Computed values

crystal, space group, method, formation energy [eV per atom]
C19H24Cl2N2O9, #1, r2SCAN+rVV10, -0.14
Ba2CaSb2, #14, r2SCAN+rVV10, -1.28
BaLaAu2Zn2, #164, r2SCAN, -0.66
RhCu5, R32, r2SCAN, 0.03
LiLaRuH6, #156, r2SCAN, -0.54
Na2UO2(P2O7), #33, r2SCAN, -2.71
CrPa4O10, #2, r2SCAN, -3.57
NbMoB3, #63, r2SCAN, -0.67
SrLa2Pd4As4, #47, r2SCAN, -1.13
Au14ZnSn, #123, r2SCAN, -0.02
Na2Co(SO4)2·4H2O, P21/c, r2SCAN+U, -1.49
TiMo5Ga2, P-4m2, r2SCAN, -0.24
Ba2TmO3F, #129, r2SCAN, -3.54
Ca3BiI3, #221, r2SCAN+rVV10, -1.59
SrCa4P8, C2/m, r2SCAN, -1.07
Cs2TcF7, #15, r2SCAN, -2.72